Calculated properties

| Formula | Symmetry | Functional | Mean Bader charge (Ti) [e] | Mean Bader charge (Mn) [e] | Mean Bader charge (Bi) [e] |
|---|---|---|---|---|---|
| Ti6MnBi2 | #189 | DFT (r2SCAN) | 0.94 | -2.31 | -1.65 |